Computed values

| Crystal | Symmetry | Case | Functional | Remark | Result |
|---|---|---|---|---|---|
| NbFCl₂ + Cl⁺ dissociation channel of isolated NbFCl₃⁺ | - | - | ωB97M-V//ωB97X-D3(BJ) | not checked against measurements | dissociation energy at 0 K 8.96 eV |
| tetragonal zirconium(IV) oxide | - | rhenium-on-zirconium substitution | DD-RSH-CAM | - | distance from the Re atom to its nearest neighbour, O (charge +3) 1.74 Å; displacement of the Re atom from the lattice site (charge +3) 0.33 Å; distance from the Re atom to its nearest neighbour, O (charge +2) 1.79 Å; displacement of the Re atom from the lattice site (charge +2) 0.25 Å; distance from the Re atom to its nearest neighbour, O (charge +1) 1.90 Å; displacement of the Re atom from the lattice site (charge +1) 0.02 Å |
| monoclinic hafnium(IV) oxide | - | iridium-on-hafnium substitution, Δμ_i = 0 for all elements, relative to the elemental phases | rev-vdW-DF2 with HSE06 band edges | not checked against measurements | formation energy with Fermi level in mid gap 10.00 eV; most stable charge with Fermi level in mid gap -1 e |
| 4H-carborundum | - | carbon self-interstitial, net spin moment: 1 μB for charge -1, 0 μB for charge -2 | DFT-HSE06 | such values missed their lab check | emission width at 0 K (hole capture at charge -2) 0.42 eV |
| the reaction MoF6* → MoF5* + F* on Mo(321) precovered with 10.8 H per nm² | - | 1.11 nm² cell | harmonic transition-state theory on rev-vdW-DF2 | this method missed its lab check on clean surfaces' barriers; may be too fast, as any rise to the separated fragments isn't counted; further bonds break past the saddle | log10 of the reaction probability per collision from the gas (300 °C, if the layer doesn't block it) 0.0 |
| 3C-gallium monophosphide | - | tantalum-on-gallium substitution | DD-RSH-CAM | - | distance from the Ta atom to its nearest neighbour, P (charge -1) 2.39 Å; displacement of the Ta atom from the lattice site (charge -1) 0.09 Å |
| dissociation of NbCl₄(NCO) into NbCl₃(NCO) and Cl in the gas phase | - | - | PBE0-D3(BJ)//ωB97X-D3(BJ) | not checked against measurements | bond dissociation energy at 0 K 3.00 eV |
| bare amorphous InGaZnO4 | - | surface O atom (bonded to 2 Zn, and to Al of the adsorbate; 1.5 Å below the adsorbate-free surface's top heavy atom) beside the adsorbed product of the step AlMe2* → AlMe* + Me* (earlier: AlMe3 monomer dissociates at its bond to Me), coverage 0.86 per nm² | PBEsol ΔSCF on r2SCAN+rVV10 geometries | its lab check passed, but had no case like this; one small patch, and a learned potential made the glass; the product may have lower forms | core-level O 1s binding energy (from the vacuum level of the adsorbate-free surface, calibrated to one measured line) 536.47 eV; core-level O 1s binding-energy shift (relative to the substrate's own line) 0.38 eV |
| aqueous species Ga(C₂H₃N₃)(H₂O)₅³⁺ | - | octahedral, singlet, ligand bound by 1 ring N, protonated at ring N; ligand, in any protonation state: 1,2,3-triazole | ωB97M-V/SMD//B3LYP-D4 with no outer waters | - | intrinsic atomic orbital charge on Ga 1.39 e; intrinsic atomic orbital charge on the 1,2,3-triazole ligand 0.36 e; mean intrinsic atomic orbital charge per water ligand 0.25 e; intrinsic atomic orbital charge on the most positive H 0.459 e |
| gas-phase dissociation MoCpBr⁺ → MoCp + Br⁺ | - | - | ωB97M-V//ωB97X-D3(BJ) | not checked against measurements | dissociation energy at 0 K 9.72 eV |
| clean (0001) surface of ruthenium | - | surface Ru atom (bonded to H and 9 Ru; level with the adsorbate-free surface's top heavy atom; one of 2 alike) beside reacted SiHCl3 (split into Cl2Si (on Ru), H (on Ru) and Cl (on Ru)), surface concentration Γ = 0.99 nm⁻² | PBEsol ΔSCF on r2SCAN+rVV10 geometries | its lab check passed, but had no case like this; other products may be lower | core-level Ru 3d5/2 binding energy (from the Fermi level, calibrated to one measured line) 279.62 eV; core-level Ru 3d5/2 binding-energy shift (relative to the substrate's own line) -0.38 eV |
| Ir_ad on Si-terminated IrSi(011) (MnP prototype) | - | non-reconstructed surface, lowest-γ termination | DFT-r2SCAN | this method missed its lab check on pure metals' adatoms; the perfect crystal would probably distort at 0 K; a lower path may exist; uses lower magnetic states in which it wasn't relaxed; the crystal distorts easily, so it may depend on the cell | migration barrier (along [100]) 1.78 eV |
| β-Ga₂O₃ (010), clean surface | - | reaction Ga(acnac)* + Hacnac(g) → Ga(acnac)2* + H* (on O) (acnac = 4-iminopent-2-en-2-olate) at a top Ga atom (originally bonded to 3 O), 1.37 nm² supercell | rev-vdW-DF2//r2SCAN+rVV10 | not checked against measurements; the surface is metastable, as it has a lower form | reaction energy of the ligand's uptake -2.43 eV |
| Ag | Fm-3m | extrinsic stacking fault on (111) | PBEsol on r2SCAN geometries | not checked against measurements | fault energy 25.7 mJ/m² |
| isolated neutral Cl–Ni atom pair | - | state: lowest found, ratio: interaction energy / unscreened nuclear repulsion energy | scalar-relativistic r2SCAN | not checked against measurements | screening function (1.1 Å apart) 0.00558; screening function (1.2 Å apart) 0.00362; screening function (1.3 Å apart) 0.00218; screening function (1.4 Å apart) 0.00111; screening function (1.5 Å apart) 0.000333; screening function (1.6 Å apart) -0.000217 |
| gas-phase reaction BCl2(NHEt) → BHCl2 + HN=CHMe | - | - | ωB97M-V//PBE0-D3(BJ) | not checked against measurements | activation enthalpy at 298 K (one step) 240.0 kJ/mol; Gibbs energy of activation at 298 K and 1 bar (one step) 243 kJ/mol; Gibbs energy of activation at 500 K and 1 bar (one step) 244 kJ/mol; Gibbs energy of activation at 700 K and 1 bar (one step) 245 kJ/mol |
| wurtzite GaN | P63mc | Mn on Ga's site next to interstitial H, charge 0, C3v symmetry, local vibrational mode: the 3rd highest of 3, mostly of atoms other than the defect's H, in a phonon gap | DFT-r2SCAN | its lab check passed, but had no case like this | harmonic wavenumber 496 cm-1; harmonic wavenumber (D in place of the defect's H) 486 cm-1; harmonic wavenumber (¹⁵N in place of ¹⁴N at an N 1.02 Å from the defect's H) 485 cm-1 |
| Ti₃O | P-31c, #163 | r2SCAN-optimized geometry | HSE06 + Boltzmann transport with a constant relaxation time | the same calculation in r2SCAN missed its lab check on Hall coefficients for a constant mean free path; the mean Hall coefficient's sign depends on the scattering that is assumed; so anisotropic that a polycrystal's value can lie far from the mean | ordinary weak-field Hall coefficient at 295 K (negative if electron-like) (field along a) -9.56 ×10⁻¹⁰ m³/C; ordinary weak-field Hall coefficient at 295 K (negative if electron-like) (field along c) 12.0 ×10⁻¹⁰ m³/C; ordinary weak-field Hall coefficient at 295 K (negative if electron-like) (averaged over directions) -2.37 ×10⁻¹⁰ m³/C |
| the gas-phase dissociative ionization e⁻ + CF3OO → CF3O⁺ (much stretched) + O + 2 e⁻ | - | parent molecule: trifluoromethylperoxyl radical | PBE0-D3(BJ)//ωB97X-D3(BJ) | not checked against measurements; DFT may falsely share the charge between the ion's pieces | thermochemical threshold energy at 0 K 15.37 eV |
| Si-Sn bond breaking by F⁻(aq) in SiGeSn modeled as a Si(OH)₃-SnH₃ cluster | - | 3 additional explicit H₂O, etchant at 1 mol L⁻¹, associative reaction path | LC-ωPBE-D3(BJ)/SMD//B3LYP-D4 | this method missed its lab check | Gibbs energy barrier at 25 °C (largest rise from the reactants or any minimum reached first) 43.0 kJ/mol; log10 of the Eyring rate per bond in s⁻¹ (25 °C, 1 mol/L of etchant) 5.3 |
| gas-phase reaction Ru(EtCp)(dmpd) + Si(NH2)4 → Ru(NHSi(NH2)3)(dmpd) + EtCpH | - | second reactant: a molecular model of an amino group; surface modeled: silicon nitride; EtCpH: 1-ethylcyclopentadiene, dmpd: 2,4-dimethylpentadienyl | transition-state theory with Eckart tunneling on ωB97M-V//ωB97X-D3(BJ) | not checked against measurements; another of the model's groups binds in the highest saddle, which may lie too low | log10 of the rate constant in cm³ molecule⁻¹ s⁻¹ (100 °C, high-pressure limit) -39.1; log10 of the rate constant in cm³ molecule⁻¹ s⁻¹ (200 °C, high-pressure limit) -34.3; log10 of the rate constant in cm³ molecule⁻¹ s⁻¹ (300 °C, high-pressure limit) -31.2; log10 of the rate constant in cm³ molecule⁻¹ s⁻¹ (400 °C, high-pressure limit) -29.0 |
| H₂SO₄-assisted hydrolysis of the B-O bond in B(OH)₂-OSi(OH)₃ (a borosilicate glass cluster model) in aqueous solution | - | with 3 extra water molecules treated explicitly, 1 mol L⁻¹ preassembled etchant, via an associative pathway | PBE0-D3(BJ)/SMD//B3LYP-D4 | this method missed its lab check | Gibbs energy barrier at 25 °C (largest rise from the reactants or any minimum reached first) 51.7 kJ/mol; log10 of the Eyring rate per bond in s⁻¹ (25 °C, 1 mol/L of preassociated etchant) 3.7 |
| F loss from adsorbed MoF₄ to give MoF₃* and F* on β-Mo₂N(001) with Mo/N termination | - | - | harmonic transition-state theory on RPBE//rev-vdW-DF2 | - | log10 of the forward rate constant in s⁻¹ (200 °C) 5.5; log10 of the forward rate constant in s⁻¹ (300 °C) 6.8; log10 of the forward rate constant in s⁻¹ (400 °C) 7.8; log10 of the backward rate constant in s⁻¹ (300 °C, per site at unit coverages) 7.2 |
| bare W(110) | - | WCl5 adsorbed on a full inhibitor layer of butanethiol (bound by BuSH → C4H9* + S* + ½ H2; 2.7 per nm²), 1.48 nm² cell | r2SCAN+rVV10 | not checked against measurements; it binds more strongly between the inhibitors; the adsorbed precursor is ionized, so this holds only at about one per cell | molecular adsorption energy (negative if bound) -1.54 eV |